{"formula": "beta-tin nitride(0001) surface", "sg": "P6_3/m", "case": "8.7 Å film", "xc": "LAK", "theoretical energy band gap [eV]": 0.25, "measured": "bulk Sn3N4 (γ, spinel, Fd-3m): band gap 1.55 eV"}
{"formula": "MgZn4SSe4", "sg": "R3m", "xc": "HSE06", "theoretical energy band gap [eV]": 2.61}
{"formula": "AlCu", "sg": "P4/mmm", "case": "neutral V_Cu center, 32-atom cell", "xc": "LDA", "electronic density of states near the Fermi level (within about 0.4 eV) [states/eV per atom]": 0.281}
{"formula": "Zr2Ir(101) surface", "sg": "I4/mcm", "case": "8.5 Å film", "xc": "LDA", "electronic density of states near the Fermi level (within about 0.2 eV) [states/eV per atom]": 1.080}
{"formula": "Hf3TiO8", "sg": "Immm", "xc": "PBEsol", "harmonic mean of the directional hole effective masses [m₀]": 1.966}
{"formula": "CuInP2Se6", "sg": "P-31c", "case": "sheet, 1 layer", "xc": "PBE+D3", "remark": "doubtful: it includes the strain energy of another functional's geometry", "E_form [eV per atom]": -0.15}
{"formula": "alpha-tin(110) surface", "case": "9.4 Å film, hydrogen-capped", "xc": "PBE", "slab thickness between the outermost non-H nuclei [Å]": 6.913, "shortest distance between non-H atoms [Å]": 2.851}
{"formula": "Hf2Zr2Se3S5", "case": "2D slab", "xc": "r2SCAN", "CBM depth below vacuum [eV]": 5.22}
{"formula": "TiSnP2N6", "sg": "Imm2", "xc": "PBEsol", "CBM effective mass [m₀]": 0.75}
{"formula": "Zr3Al", "case": "(111) film, about 8 Å thick, with Mg for the outermost Al", "xc": "PBE", "work function Φ [eV]": 4.08}
{"formula": "titanium carbide", "sg": "P6_3/mmc", "case": "neutral V_Ti center, 32-atom cell, C-rich", "xc": "r2SCAN", "ΔE_f [eV]": 7.27}
{"formula": "wurtzite gallium phosphide", "sg": "P6_3mc", "case": "neutral P_Ga center, under -1.5% of biaxial strain in the (0001) plane, 36-atom cell, P-rich", "xc": "r2SCAN+D3(BJ)", "remark": "doubtful: it includes the strain energy of another functional's geometry", "ΔE_f [eV]": 2.02}
{"formula": "wurtzite cadmium selenide(10-10) surface", "case": "3.7 Å film", "xc": "PET-OMat-S (machine-learned potential)", "γ_surf [J/m2]": 0.20}
{"formula": "fcc gold(111) surface", "case": "12.0 Å film", "xc": "r2SCAN", "electronic density of states near the Fermi level (within about 0.2 eV) [states/eV per atom]": 0.292}
{"formula": "tetragonal strontium titanate(100) surface", "case": "8.2 Å film", "xc": "rev-vdW-DF2", "remark": "doubtful: it includes the strain energy of another functional's geometry", "γ_surf [J/m2]": 1.33}
{"formula": "Mg3MnTe4", "sg": "P-4m2", "xc": "PBE", "a [Å]": 4.561, "c lattice constant [Å]": 12.90}